* orthorhombic B1 Ca2 F1 N2 (Pnma), Si-for-B substitution (SiB), site fraction 1/8: DFT-PBEsol substitution energy 2.9 eV
* orthorhombic C1 Si1 Ti3 (Cmcm), Mn-for-Ti substitution (MnTi) (14-fold site), site fraction 1/18: DFT (LDA) (remark: doubtful: it includes the strain energy of another functional's geometry) substitution energy 1.3 eV
* monoclinic Ga2 In2 S1 Se2 Te1 (Pm): DFT (LDA) mean electron mass 0.11 electron masses
* TaW3S2Se6 (P-6m2), neutral S-on-Se antisite (site 2 of 3), 48-atom cell, from the pure elements: DFT (LDA) (remark: doubtful: it includes the strain energy of another functional's geometry) defect formation energy -0.5 eV
* Cs2RbGaF6 (Fm-3m), neutral Rb vacancy, 40-atom cell, from the pure elements: BEEF-vdW (remark: doubtful: it includes the strain energy of another functional's geometry) defect formation energy 5.9 eV
* hexagonal Hf2 S1 (P6₃/mmc), Fe-for-Hf substitution (FeHf), site fraction 1/16: DFT-r2SCAN density of states within about 0.4 eV of the Fermi level 0.438 states/eV per atom, spin polarisation near the Fermi level -20.92 %, net spin moment of the cell 4.032 μB, largest spin moment on one atom 3.352 μB
* monoclinic Al4 As3 Cd1 Sb1 Se1 (Pm): DFT-PBEsol mean distance from As to its 4 nearest neighbours 2.489 Å, mean distance from Sb to its 4 nearest neighbours 2.632 Å
* orthorhombic Cu1 Ni1 Ru1 (Imm2), (010) surface, film thickness 3.6 Å: DFT-PBEsol surface energy 2.4 J/m²